Calculated properties

isolated slab with 8 metal-atom layers built from bulk ferroelectric Pca21 Hf0.5Zr0.5O2 in the (011) orientation, polar axis along [001], Hf and Zr ordered in alternate layers, 1×2 supercell, F⁻ adsorbates (positive face) paired with substitutional F_O (negative face), 3 of each per 75 Å² by r2SCAN+rVV10 (remark: not checked against measurements) → effective coordination number (ECN) in cation layer 7, counting from the positively polarised face 6.5, effective coordination number (ECN) in cation layer 8, counting from the positively polarised face 5.3
second intermediate species formed as HF splits the silicon–oxygen bond of Si(OSiH3)2(OH)-OH (a cluster mimicking SiO2) in aqueous solution, 3 further explicit waters, etchant at 1 mol/L, associative path; at this point: adduct by B3LYP-D4/C-PCM → Si–O distance to the leaving group 1.860 angstrom, new-bond length d(Si–F) 1.720 angstrom, new bond–leaving group bond angle 180 degrees
amorphous gallium-zinc oxide (1:1 Ga:Zn), Ga atom (bonded to 4 O; 3.21 Å from the defect) at an O vacancy (charge +2; the missing O was bonded to 1 Ga and 3 Zn; nearest metals Ga at 2.1 Å, Zn at 2.2 Å, Zn at 2.2 Å, Zn at 2.2 Å and Ga at 3.0 Å) by DFT-r2SCAN (remark: not checked against measurements; a learned potential made the glass; includes a lasting rearrangement of the glass; without the cell's charged background, about 0.2 eV higher per unit of positive charge; with the core hole its sign may differ) → initial-state Ga 1s core-level binding energy shift relative to the Ga average in the defect-free film 0.10 eV, Ga 1s BE shift (initial state only, same atom, defective minus pristine) -0.07 eV
bare monoclinic HfO2(-111), F atom (bonded to Hf of the surface) of reacted ClF3 (split into ClF (on O) and 2 × F (on Hf)), coverage 0.76 per nm² by r2SCAN ΔSCF on r2SCAN+rVV10 geometries (remark: its lab check passed, but had no case like this; other products may be lower) → fluorine 1s ionisation energy referred to the adsorbate-free surface's vacuum level after calibration against a single measured line 689.78 eV
Al2O3 on Si(001) with an interfacial SiO2 layer, mean line of the regular O atoms inside the amorphous SiO2 on the channel's lower face in a stack by HSE06 ΔSCF (remark: one small model of the interface; includes this model's interface dipole) → EB(O 1s) relative to the Si VBM, calibrated with one experimental line 532.03 eV
amorphous indium-gallium oxide (1:1 In:Ga), In atom (neighbours O at 2.11, 2.12, 2.16, 2.18, 2.27 and 2.54 Å; nearest metal In at 3.21 Å; 4.76 Å from the defect) at an O vacancy (charge +1; the missing O was bonded to 1 In and 2 Ga; nearest metals Ga at 1.9 Å, Ga at 2.0 Å, In at 2.5 Å, In at 2.9 Å and Ga at 3.2 Å) by LAK on r2SCAN geometries (remark: a learned potential made the glass; it may ionize in a larger cell; this form is never the stable one in HSE06) → l = 0 component of the spin population in the atom's PAW augmentation sphere 0.005 electrons, p contribution to the atom's net spin in its projector augmented-wave (PAW) sphere 0.003 electrons, d component of the site-projected spin magnetisation (PAW sphere) 0.001 electrons
lone Ag atom adsorbed on Cl-covered Si(100)-2×1 (two Cl per dimer, one on each Si atom) by DFT-PBEsol (remark: the same calculation in r2SCAN+rVV10 missed its lab check on metal adatoms) → E_ads (vs. isolated atom, negative = bound) -1.609 eV
solid La(C13H23)3 (C13H23 has SMILES C=C(C=C([CH2-])C(C)(C)C)C(C)(C)C), molecular crystal, space group P-1, 2 formula units per primitive cell by r2SCAN-D4//rev-vdW-DF2 (remark: the same calculation in rev-vdW-DF2 missed its lab check on differences between like compounds) → electronic sublimation energy (no vibrational corrections) 145.1 kJ/mol, approximate solid-to-gas enthalpy change at 298 K (static energy change − 2RT) 140.2 kJ/mol, dispersion component (D4) of the static energy of sublimation 111.5 kJ/mol
tetragonal-phase MoSi2(110) / TiN(111) (N-terminated) coincidence interface containing interstitial B, solute coverage 1 atom per 0.71 nm², 4:9 coincidence cell, 0.1° rotation, TiN strained 0.9% and 0.6% by DFT-r2SCAN (remark: this method missed its lab check; an idealized interface, with no sites tried inside the TiN; the fracture surfaces are metastable) → effect of solute on work of separation, per solute atom, Rice-Wang (positive = cohesion-enhancing, negative = embrittling), MoSi2-side fracture surface carrying the solute 0.66 eV, W_sep(segregated) − W_sep(clean) per unit area, solute on the MoSi2 fracture surface 0.15 J m⁻²
methylated amorphous SiO2 as a model for SiOCH, with 2.8 Si–CH3 nm⁻² and 1.4 OH nm⁻², reaction O-H* + Mo(NMe2)4 → O-Mo(NMe2)3* + HNMe2 (Mo(NMe2)4 = tetrakis(dimethylamido)molybdenum), surface cell area 1.45 nm², p = 10 Pa by transition-state theory on ωB97M-V//r2SCAN+rVV10 (remark: r2SCAN+rVV10 missed its lab check on sticking probabilities; its electronic state is in doubt; one patch of a glass that a learned potential made; the slab may have a lower form) → log10 of the rate constant of the reverse reaction in s⁻¹ at 250 °C 9.8
4H-SiC, substitutional Mn on the Si site, 4H polytype, charge -1, spin 2, on the quasi-cubic site of Si, about Cs symmetry, nucleus: Si with 4 C at 1.83 to 1.90 Å, 3.09 Å from the atom with the most spin, mean of 2 alike, the lower in isotropic coupling's size of 2 such by DFT-HSE06 → spin density integrated over the atom's Voronoi cell 0.019 electrons, local s-channel spin population (PAW-sphere projection) 0.003 electrons, l = 1 component of the spin population in the atom's PAW sphere 0.003 electrons, Nd↑ − Nd↓ in the atom's PAW sphere 0.004 electrons
polar Pca2₁ phase of ZrO2 with 12.5 cat.% La and F on 6.25% of anion sites, fully relaxed, single Zr28La4O60F4 SQS by DFT-HSE06 → direction-averaged clamped-strain static permittivity 25.7, static relative permittivity εr along the long axis a at constant strain 21.9, ε22^S (static) 26.7, static dielectric constant parallel to the polarization axis c at constant strain 28.5
fluorinated α-Al2O3(0001), with 15.3 F per nm², ligand transfer F* + Ga(CH3)3 → CH3* + GaF(CH3)2, which hands CH3 to a top Al atom (originally bonded to 3 O and 3 F), 1.37 nm² cell by ωB97M-V//r2SCAN+rVV10 (remark: not checked against measurements) → adsorption energy before reaction (negative if bound) -0.42 eV
LuRh3C in Pm-3m, cell and coordinates from the r²SCAN meta-GGA by DFT-r2SCAN → ρ₀λ product (constant mean free path approximation) 104 ×10⁻¹⁶ Ω m²
zinc-blende GaAs in F-43m, substitutional Nb on the Ga site by DD-RSH-CAM (remark: spin-orbit coupling matters here, and is left out; less sure for a partly filled d or f shell) → ε(+1/0) − Ev 0.27 eV, Ec − ε(+1/0) 1.30 eV
underdense amorphous InGaZnO4 of density 4.75 g/cm³, O atom (neighbours Ga at 1.85 Å (which has 4 O), Zn at 1.99 Å (4 O), In at 2.07 Å (5 O)), pristine, quenched model 4, 1 eV broadening, energies calibrated against the measured ZnO peak by LAK with a full core hole on r2SCAN geometries (remark: such values missed their lab check; a learned potential made the glass) → O K-edge absorption threshold (taken at a cross-section of 0.25 Mb) 531.57 eV, O K-edge XAS centroid (528–548 eV) 538.59 eV, O K-edge XANES peak energy (peak 1 of 3) 533.2 eV, O K-edge XAS peak position (peak 2 of 3) 535.6 eV, O K-edge XAS peak energy E_peak (3rd of 3) 539.3 eV
the reaction Ta(NH3)Cl* → Ta(NH2)Cl* + H* on N-terminated ε-TaN(10-11) by RPBE//rev-vdW-DF2 → energy barrier for the surface reaction from the adsorbed initial state 0.67 eV
C in Fd-3m, interstitial Fe, neutral, 2 unpaired electrons by DFT-PBEsol (remark: from a small supercell, whose images affect the defect strongly) → d(Fe–C) for the 5th–7th nearest C atoms 1.84 angstrom, bond-stretching force constant k between Fe and its 5th through 7th closest C atoms 17.1 eV/Å², d(Fe–C) for the 8th–10th nearest C atoms 2.00 angstrom, bond-stretching force constant k between Fe and its 8th through 10th closest C atoms 8.8 eV/Å²
I transfer from adsorbed cyclo[CH(SiI)CHCHCHCH] to the Si-terminated tetragonal MoSi2(112) surface to form adsorbed cyclo[CH(Si)CHCHCHCH] by RPBE//rev-vdW-DF2 (remark: not checked against measurements) → reaction energy relative to isolated adsorbed species, without coadsorbate interactions -0.25 eV
gas-phase ion-pair formation e⁻ + Sn(tBu)(NMe2)3 → Sn(NMe2)3⁻ + tBu⁺ + e⁻ by r2SCAN-D4//ωB97X-D3(BJ) (remark: not checked against measurements) → thermodynamic threshold (T = 0 K) 6.38 eV
pristine Ru(0001), reaction HfCl4 → HfCl3* + Cl* at a full inhibitor layer of methanethiol (bound by MeSH → CH3S* + ½ H2; 6.3 per nm²), surface cell area 1.57 nm², p = 10 Pa by transition-state theory on rev-vdW-DF2//r2SCAN+rVV10 (remark: not checked against measurements; an unconfirmed saddle; with estimated vibrations) → Arrhenius activation energy of the surface reaction starting from the adsorbed state at 250 °C 0.65 eV, log10(k/s⁻¹) from the adsorbed state at 250 °C 6.8, log10 of the rate constant of the reverse reaction in s⁻¹ at 250 °C 10.3, lg(rf / s⁻¹) per site, reverse reaction excluded, T = 250 °C 0.0
reaction MoH2Cp2* → MoHCp2* + H* on Mo(110) precovered with 11.4 O per nm², in-plane cell area 1.75 nm² by rev-vdW-DF2 (remark: this method missed its lab check on clean surfaces' barriers; the layer has a lower arrangement that the search missed; the barrier may be far too high, as the path may not begin at the reactant's lowest pose; the layer rearranges into a higher form than its reference, and a lower one may exist; a lower path, on which other bonds change too, may exist) → energy barrier for the surface reaction from the adsorbed initial state 1.78 eV, energy of the activated complex relative to the reactant in the gas phase -0.21 eV
SrPtSn in Pnma, r2SCAN structure, axes b < a < c by DFT-PBEsol → Sharvin conductance per unit area through the (111) plane 0.335 ×10¹⁵ S/m²
gas-phase reaction Si(CH3)3(N(CH3)2) + SiH(OSiH3)3 → SiH(CH3)3 + Si(OSiH3)3(N(CH3)2), second reactant: a molecular model of a hydride; surface modeled: silica by r2SCAN-D4//ωB97X-D3(BJ) (remark: not checked against measurements) → heat of reaction ΔH at 298 K -22.6 kJ/mol